First-principles data

r2SCAN + spin-orbit coupling gives Ti3TaFe8 in R3m a m_orb(Ta) for M ∥ c of 0.007 μB and an orbital moment μ_L of Ta for spins parallel to the a axis of -0.002 μB.

r2SCAN + spin-orbit coupling predicts that Co6TaSc5 in No. 71 has a m_orb(Ta) for M ∥ c of 0.017 μB and an orbital magnetic moment of tantalum with spins along the b axis of 0.006 μB.